{"formula": "CaMg2N2", "sg": "P-3m1", "case": "(10-12) surface, ending in half a plane of Ca over Mg, from the bulk band edges", "xc": "DFT (r2SCAN)", "VBM depth below vacuum [eV]": 2.71}
{"formula": "yttrium orthovanadate(010) surface", "sg": "Cmcm", "case": "a half layer of Y termination above 2 O, from the bulk band edges", "xc": "DFT (r2SCAN)", "VBM depth below vacuum [eV]": 7.16}
{"formula": "SnPtSe(021) surface", "sg": "Pca2_1", "case": "a half layer of Se termination above Sn, Pt, Se and Sn, from the bulk band edges", "xc": "hybrid DFT (HSE06)", "VBM depth below vacuum [eV]": 5.10}
{"formula": "BeZnSi2As4", "sg": "I-4", "case": "(101) surface, ending in half a plane of As over Be, from the bulk band edges", "xc": "hybrid DFT (HSE06)", "VBM depth below vacuum [eV]": 5.51}
{"formula": "15R-zinc sulfide(10-14) surface", "sg": "R3m", "case": "Zn termination above Zn and S, from the bulk band edges", "xc": "DFT (r2SCAN)", "VBM depth below vacuum [eV]": 5.81, "measured": "ZnS (phase not stated): ionisation energy = 7.5 eV (photothreshold)"}
{"formula": "Ba3GeO5(001) surface", "sg": "P4/ncc", "case": "a half layer of Ba termination above O, from the bulk band edges", "xc": "DFT (r2SCAN)", "VBM depth below vacuum [eV]": 1.89}
{"formula": "MnPr2BaS5(101) surface", "sg": "I4/mcm", "case": "S termination above BaMn, from the bulk band edges", "xc": "DFT (r2SCAN)", "remark": "4f levels left out", "VBM depth below vacuum [eV]": 4.44}
{"formula": "Al2CuAgTe4(110) surface", "sg": "I-4", "case": "Te termination above CuAlTe, from the bulk band edges", "xc": "r²SCAN+rVV10", "VBM depth below vacuum [eV]": 5.17}